Calculated properties

Q: What does r²SCAN+SOC give for neutral interstitial Li in SnSi$_{5}$ (No. 36) (supercell size: 36 atoms)?
A: The density of states within about 0.4 eV of the Fermi level is 0.165 states/eV per atom.

Task: estimate the DFT-HSE06 result for a neutral vacant Zn site (9-fold site) in Zn$_{13}$Al$_{2}$ (No. 166) (supercell size: 30 atoms).
Answer: density of states within about 0.4 eV of the Fermi level 0.272 states/eV per atom

Task: estimate the HSEsol result for Co replacing Pd in PtPd$_{3}$Ga$_{4}$ (No. 146) (1 in every 12 substituted).
Answer: density of states within about 0.4 eV of the Fermi level 0.275 states/eV per atom

Task: estimate the optB88-vdW result for neutral As on the Pd site in La$_{2}$PdAs$_{2}$ (No. 194) (supercell size: 30 atoms).
Answer: density of states within about 0.4 eV of the Fermi level 0.295 states/eV per atom

Task: estimate the r²SCAN+SOC result for Y$_{4}$BSeS$_{2}$ (No. 65).
Answer: density of states within about 0.4 eV of the Fermi level 0.262 states/eV per atom and energy of mixing from Y4BSe3 and Y4BS3 in the Cmmm structure -21.31 meV/atom

Q: What does r²SCAN+SOC give for O replacing N (site 1 of 7) in Hf$_{3}$Ti$_{4}$N$_{7}$ (No. 160) (14.3% O substitution)?
A: The density of states within about 0.4 eV of the Fermi level is 0.406 states/eV per atom.

Task: estimate the DFT-PBEsol result for a neutral vacant Ir site (next to 5 Ir and 7 Rh) in Ir$_{2}$Rh$_{3}$ (No. 2) (supercell size: 30 atoms) (remark: doubtful: it relaxed to a cell whose proportions differ from the given one's by over 8%).
Answer: density of states within about 0.4 eV of the Fermi level 1.166 states/eV per atom

Task: estimate the DFT-HSE06 result for P replacing Ge (next to 2 Ge and 2 Sn) in SnGe (No. 115) (1 in every 16 substituted).
Answer: density of states within about 0.4 eV of the Fermi level 0.110 states/eV per atom

Q: What does rev-vdW-DF2 give for neutral Pt on the Pd site (site 2 of 7) in PtPd$_{14}$Bi (No. 38) (supercell size: 32 atoms)?
A: The density of states within about 0.4 eV of the Fermi level is 1.517 states/eV per atom.

Q: What does optPBE-vdW give for Ta replacing Pd in B2 PdAl (1 in every 16 substituted)?
A: The density of states within about 0.4 eV of the Fermi level is 0.363 states/eV per atom.

Q: What does DFT-HSE06 give for As replacing N (site 3 of 5) in Hf$_{3}$Zr$_{3}$CN$_{5}$ (No. 25) (1 in every 10 substituted)?
A: The density of states within about 0.4 eV of the Fermi level is 0.237 states/eV per atom.

Q: What does r²SCAN+SOC give for a neutral vacant La site (next to 3 As, 1 Se and 2 Te) in La$_{6}$As$_{3}$TeSe$_{2}$ (No. 2) (supercell size: 36 atoms)?
A: The density of states within about 0.4 eV of the Fermi level is 0.351 states/eV per atom.

Task: estimate the DFT-PBEsol result for Ti replacing Ta (site 1 of 2) in 6R-tantalum(IV) selenide (1 in every 8 substituted) (remark: doubtful: the cells may differ in a second way, such as a distortion that only some of them made, so their differences needn't come from the stated change).
Answer: density of states within about 0.4 eV of the Fermi level 0.549 states/eV per atom

Task: estimate the DFT-r2SCAN result for Mn2Co8AlIn5 (P2/m).
Answer: density of states within about 0.4 eV of the Fermi level 0.861 states/eV per atom, spin polarisation near the Fermi level -43.09 %, largest spin moment on one atom 3.642 μB and energy of mixing from MnCo4In3 and MnCo4Al3 in the R-3m structure 26.91 meV/atom

Task: estimate the BEEF-vdW result for Cd replacing Au in Pd$_{2}$AuGa$_{2}$ (No. 127) (1 in every 6 substituted) (remark: doubtful).
Answer: density of states within about 0.4 eV of the Fermi level 0.274 states/eV per atom

Q: What does DFT-r2SCAN give for a neutral Ag interstitial in Ba$_{2}$Pd$_{3}$AgSb$_{4}$ (No. 115) (supercell size: 30 atoms)?
A: The density of states within about 0.4 eV of the Fermi level is 0.399 states/eV per atom.

Task: estimate the r²SCAN+SOC result for neutral Zn on the Pt site in Pt$_{2}$Cu$_{5}$Zn (No. 55) (supercell size: 32 atoms).
Answer: density of states within about 0.4 eV of the Fermi level 0.239 states/eV per atom

Q: What does OFR2 give for Ag substituting for Ru (site 2 of 3) in Ru5Ni3 (P-6m2) (20% Ag)?
A: The density of states within about 0.4 eV of the Fermi level is 1.257 states/eV per atom.

Q: What does DFT-PBEsol give for a neutral vacant F site in CsNaHgF$_{6}$ (No. 149) (supercell size: 27 atoms)?
A: The density of states within about 0.4 eV of the Fermi level is 0.551 states/eV per atom.

Q: What does r²SCAN+SOC give for neutral S on the Se site (site 2 of 7) in Ti$_{2}$Pt$_{2}$SSe$_{7}$ (No. 156) (supercell size: 36 atoms)?
A: The density of states within about 0.4 eV of the Fermi level is 0.320 states/eV per atom.

Task: estimate the DFT (LDA) result for Cl replacing O in AgCd$_{2}$GaO$_{4}$ (No. 121) (1 in every 16 substituted).
Answer: density of states within about 0.4 eV of the Fermi level 0.053 states/eV per atom

Task: estimate the WC result for neutral Ag on the Ni site (site 3 of 3) in La$_{2}$Ni$_{4}$AgP$_{3}$ (No. 115) (supercell size: 30 atoms).
Answer: density of states within about 0.4 eV of the Fermi level 0.545 states/eV per atom

Task: estimate the DFT-HSE06 result for Zr$_{4}$ZnO$_{2}$ (No. 11).
Answer: density of states within about 0.4 eV of the Fermi level 0.381 states/eV per atom

Q: What does N12 give for a neutral H interstitial in Ag3In7Sn2 (P3m1) (36-atom cell)?
A: The density of states within about 0.4 eV of the Fermi level is 0.388 states/eV per atom.

Task: estimate the DFT-r2SCAN result for Fe replacing Ni in ScNi$_{4}$Cd (No. 216) (1 in every 16 substituted).
Answer: density of states within about 0.4 eV of the Fermi level 0.680 states/eV per atom, spin polarisation near the Fermi level -20.59 %, net spin moment of the cell 4.946 μB and largest spin moment on one atom 2.912 μB

Task: estimate the DFT-r2SCAN result for Co replacing Ni in SrLaNiO$_{4}$ (No. 107) (1 in every 5 substituted) (remark: doubtful: the average over energy may be far from the value at the Fermi level itself, and can even change the other way).
Answer: density of states within about 0.4 eV of the Fermi level 0.186 states/eV per atom and spin polarisation near the Fermi level 41.73 %

Task: estimate the DFT-HSE06 result for Bi replacing Pb (site 2 of 2) in Pb$_{6}$Se$_{5}$ (No. 12) (1 in every 18 substituted) (remark: doubtful: the cells may differ in a second way, such as a distortion that only some of them made, so their differences needn't come from the stated change).
Answer: density of states within about 0.4 eV of the Fermi level 0.186 states/eV per atom

Task: estimate the r²SCAN+D3(BJ) result for a neutral vacant Hf site (5-fold site) in HfSnS$_{3}$Te (No. 8) (supercell size: 24 atoms) (remark: doubtful: the average over energy may be far from the value at the Fermi level itself, and can even change the other way).
Answer: density of states within about 0.4 eV of the Fermi level 0.082 states/eV per atom

Task: estimate the WC result for W replacing Ti in TiAu$_{2}$ (No. 139) (1 in every 9 substituted).
Answer: density of states within about 0.4 eV of the Fermi level 0.746 states/eV per atom, spin polarisation near the Fermi level 20.47 %, net spin moment of the cell 2.959 μB and largest spin moment on one atom 0.380 μB

Q: What does vdW-DF2 give for Pd$_{2}$Ni$_{3}$GeSi$_{3}$ (No. 38)?
A: The density of states within about 0.4 eV of the Fermi level is 0.405 states/eV per atom.

Task: estimate the HSE12 result for NbTi$_{3}$O$_{8}$ (No. 12).
Answer: density of states within about 0.4 eV of the Fermi level 0.239 states/eV per atom

Task: estimate the DFT-HSE06 result for Sn replacing In in D022 Pd$_{3}$In (1 in every 8 substituted) (remark: doubtful: the average over energy may be far from the value at the Fermi level itself, and can even change the other way).
Answer: density of states within about 0.4 eV of the Fermi level 0.283 states/eV per atom